Calculated properties

With r²SCAN+rVV10, we obtain for an O atom (bonded to C, and to Hf of the surface; O-C 1.17 Å, O-surface Hf 2.45 Å; one of 2 alike) of intact adsorbed dicobalt hexacarbonyl tert-butylacetylene on bare, unpassivated (1̄11) surface of the monoclinic polymorph of HfO₂ (coverage 0.76 per nm²) (remark: at best metastable, as a reacted form is lower) a height above the adsorbate-free surface's top heavy atom of 1.3 Å.
Calculations on an F atom (in F5W; bonded to W; F-W 1.87 Å) of the adsorbed product of the step WF6 → WF5* + F* on pristine Pt(111) (coverage 0.94 per nm²) with r²SCAN+rVV10 (remark: the program warned about the relaxation's electronic state; the product may have lower forms) yield a height above the adsorbate-free surface's top heavy atom of 4.6 Å.